At the r2SCAN on HSE06 geometries level, N-site C adjacent to a vacant B site (C$_{N}$–Va$_{B}$) in h-BN (at the measured lattice, charge -1, spin 1/2, about C1 symmetry, nucleus: B with 3 N at 1.42 to 1.47 Å, 2.4 Å from the atom with the most spin) (remark: a lower, rearranged state exists) shows a ¹¹B quadrupolar coupling constant C$_{Q}$ of 3.71 MHz and a net spin within the atom's Voronoi cell of 0.029 electrons.